DFT results

Task: estimate the vdW-DF2 result for a Ba_Sr center in Ca2 Sr1 Zn2 (C2/m) (1/5 substitution) (remark: doubtful: it includes the strain energy of another functional's geometry).
Answer: ΔE_sub 0.14 eV